DFT results

Crystal	Case	Theory	Remark	Result
2×1 reconstruction of the Si₀.₅Ge₀.₅ (100) surface terminated with one hydrogen per dimerized atom	bis(cyclopentadienyl)ruthenium adsorbed, lateral cell area: 1.22 nm²	r2SCAN+rVV10	one random arrangement of the alloy	shortest adsorbate–surface Ru–H distance (Ru of the adsorbate, H of the surface) 3.18 Å
a-InGaZnO₄ slab with 6.9 surface OH per nm²	bis(cyclopentadienyl)ruthenium adsorbed, lateral cell area: 1.16 nm²	r2SCAN+rVV10	one patch of a glass that a learned potential made; the slab has a lower form	shortest adsorbate–surface Ru–H distance (Ru of the adsorbate, H of the surface) 2.58 Å; net molecular charge in the adsorbed state (Bader partitioning) 0.04 e
dried non-crystalline SiO₂ featuring exposed, strained Si sites and free OH groups at an areal density of 1.4 nm⁻²	(1-ethyl-1,4-cyclohexadiene)(ethylbenzene)ruthenium adsorbed, lateral cell area: 1.45 nm²	r2SCAN+rVV10	a lower, reacted state exists; one patch of a glass that a learned potential made; the slab has a lower form	shortest adsorbate–surface Ru–H distance (Ru of the adsorbate, H of the surface) 2.80 Å; net molecular charge in the adsorbed state (Bader partitioning) 0.05 e
TiN(111) surface with a full O monolayer at bulk-continuation N sites, one in three O present as O-H	(benzene)(1,3-cyclohexadiene)ruthenium adsorbed, lateral cell area: 0.93 nm²	r2SCAN+rVV10	-	shortest adsorbate–surface Ru–H distance (Ru of the adsorbate, H of the surface) 2.71 Å; net molecular charge in the adsorbed state (Bader partitioning) 0.04 e